DFT results

DFT-r2SCAN run on YScAlN3 in P3m1, -2% biaxial strain in the (0001) plane finished: strain energy = 14.64 meV per atom, mean in-plane stress (negative in compression) = -10.19 GPa
PET-MAD-S 1.6 (machine-learned potential) run on rocksalt LiF, uniaxial strain ε = +1% along [001] finished: strain energy = 0.264 meV per atom, uniaxial stress (tension positive) = 1.000 GPa
DFT-PBE run on Ge2Si in I41/amd, +3% biaxial strain in the (001) plane, other dimensions held finished: strain energy = 19.22 meV per atom, mean in-plane stress (negative in compression) = 4.214 GPa
rev-vdW-DF2 run on BN in Fmm2, orthorhombic, +0.5% (010) biaxial strain finished: strain energy = 1.435 meV per atom, mean in-plane stress (negative in compression) = 5.222 GPa
PET-OMAD-S (machine-learned potential) run on zinc-blende BeS in F-43m, -1.5% uniaxial strain along [111] finished: strain energy = 1.927 meV per atom, uniaxial stress (tension positive) = -2.865 GPa
AM05 run on cubic ZnS, uniaxial strain ε = -1% along [111] finished: strain energy = 0.745 meV per atom, uniaxial stress (tension positive) = -1.247 GPa
SevenNet-0 (machine-learned potential) run on B2 YZn, +2% biaxial strain in (001), no Poisson relaxation finished: strain energy = 7.466 meV per atom, mean in-plane stress (negative in compression) = 2.503 GPa
PET-MAD-S 1.6+D3(BJ) (machine-learned potential) run on 2H-AlN, -2% (0001) biaxial strain finished: strain energy = 12.33 meV per atom, mean in-plane stress (negative in compression) = -9.966 GPa
MEAM (force field) run on gamma-TiAl in P4/mmm, tetragonal, +3% biaxial strain in (001), no Poisson relaxation finished: strain energy = 21.99 meV per atom, mean in-plane stress (negative in compression) = 6.609 GPa
RPBE run on Ba2NH in R-3m, +1% biaxial strain in the (0001) plane finished: strain energy = 1.325 meV per atom, mean in-plane stress (negative in compression) = 0.808 GPa
SevenNet-0 (machine-learned potential) run on cubic ReO₃, -3% (111) biaxial strain finished: strain energy = 24.60 meV per atom, mean in-plane stress (negative in compression) = -9.810 GPa
PET-OMAD-S+D3(BJ) (machine-learned potential) run on hexagonal ZnTe in P6₃mc, hexagonal, uniaxial strain ε = +0.8% along [0001] finished: strain energy = 0.479 meV per atom, uniaxial stress (tension positive) = 0.711 GPa
Tersoff (force field) run on zincblende GaAs, +1.5% (001) biaxial strain finished: strain energy = 4.107 meV per atom, mean in-plane stress (negative in compression) = 1.900 GPa
MACE-MPA-0 (machine-learned potential) run on rhombohedral Al₄C₃, +1% (0001) biaxial strain finished: strain energy = 2.730 meV per atom, mean in-plane stress (negative in compression) = 3.652 GPa
PET-OMat-S (machine-learned potential) run on 211 MAX phase Nb₂AlC, -4.5% biaxial strain in (10-10), no Poisson relaxation finished: strain energy = 84.78 meV per atom, mean in-plane stress (negative in compression) = -22.89 GPa
PET-OMat-S+D3(BJ) (machine-learned potential) run on GeSiC₂ in P-4m2, tetragonal, +1% (100) biaxial strain finished: strain energy = 3.300 meV per atom, mean in-plane stress (negative in compression) = 4.716 GPa
DFT-r2SCAN run on body-centered cubic Mo, [001]–[110] shear strain: +1.5% (remark: doubtful) finished: strain energy = 1.095 meV per atom
GFN1-xTB (tight binding) run on rutile-type RuO₂, +1.5% (001) biaxial strain finished: strain energy = 4.824 meV per atom, mean in-plane stress (negative in compression) = 4.068 GPa
EAM (force field) run on delta-Al₃Ni₂, uniaxial strain ε = +3% along [0001] finished: strain energy = 3.544 meV per atom, uniaxial stress (tension positive) = 2.364 GPa
PET-OMAD-S (machine-learned potential) run on wurtzite GaN in P63mc, +1.5% biaxial strain in the (0001) plane finished: strain energy = 6.418 meV per atom, mean in-plane stress (negative in compression) = 5.806 GPa
optB88-vdW run on β-cristobalite SiO2 in I-42d, -3% biaxial strain in the (110) plane finished: strain energy = 7.357 meV per atom, mean in-plane stress (negative in compression) = -2.793 GPa
rSCAN run on GaBP₂ in P-4m2, tetragonal, -0.5% (001) biaxial strain finished: strain energy = 0.607 meV per atom, mean in-plane stress (negative in compression) = -1.179 GPa
PET-MAD-S 1.6 (machine-learned potential) run on hcp Zn in P63/mmc, +4.5% biaxial strain in the (11-20) plane (remark: doubtful: it relaxed to a cell whose proportions differ from the given one's by over 8%) finished: strain energy = 25.52 meV per atom, mean in-plane stress (negative in compression) = 5.521 GPa
PET-OMat-S (machine-learned potential) run on ScInN₂ in P4/mmm, tetragonal, -3% biaxial strain in (001), no Poisson relaxation finished: strain energy = 32.63 meV per atom, mean in-plane stress (negative in compression) = -15.47 GPa